First-principles data

Sr₄Ir₂O₉ (P3̄m1)
functional: r2SCAN
mean atomic volume: 14.6 Å3/atom